DFT results

Within DFT (LDA), potassium thioarsenate (I-43m) (in the Rb3AsS4 lattice) is found to have an electron effective mass m* of 0.78 m₀.

C5H4O3 (P2_1/c) (at 4 gigapascals) was studied in rVV10, where its electron effective mass m* equals 2.42 m₀.

Within PBEsol+D3, Rb3Cl2Br (P-3m1) (in the K3Cl2Br lattice) is found to have an electron effective mass m* of 0.39 m₀.

Within DFT-PBEsol, chalcopyrite copper aluminum diselenide (I-42d) (+1% uniaxial deformation along [001]) is found to have an electron effective mass m* of 0.11 m₀.

Within DFT-PBEsol, thallium lead iodide (Cmcm) (biaxially strained by +2.4% in the (001) plane) is found to have an electron effective mass m* of 0.35 m₀.

C52H46Se4 (P-1) was studied in DFT (LDA) (remark: doubtful), where its electron effective mass m* equals 7.99 m₀.

C2N2O6S2 (C2/c) (at 4.5 gigapascals) was studied in DFT (LDA), where its electron effective mass m* equals 2.74 m₀.

CaMg5As4 (P-3m1) was studied in DFT (LDA), where its electron effective mass m* equals 0.36 m₀.